Computed values

Compound & Case & Method & WF [eV] \\
\hline
InSe & (001)-oriented film, thickness of about 9 Å, with substitution of the outermost In by Ga & rMS-RPBEl & 4.2 \\